Simulation summary

| compound | symmetry | case | theory | remark | result |
|---|---|---|---|---|---|
| Ga1 In3 Se2 Te2 | Pm | Cuᵢ (q = 0), 32 atoms per supercell, pure elements as reference | vdW-DF-C09 | doubtful: it includes the strain energy of another functional's geometry | energy of formation 1.63 eV |
| Ba₆IrO₂ (barium iridium oxide) | C2/m | Ca_Ba (next to 3 O), sublattice concentration 1/18 | HSE06 | - | DOS within ~0.4 eV of E_F 0.545 states/eV per atom |
| Pt₆Cu₅As (platinum copper arsenide) | Immm | (001) surface, 11.8 Å slab | BEEF-vdW | - | DOS within ~0.2 eV of E_F 0.503 states/eV per atom |
| Br1 Cs1 Fe1 I2 | C2/m | - | HISS | doubtful: it relaxed to a cell whose proportions differ from the given one's by over 8% | mean atomic volume 44.6 Å^3/atom |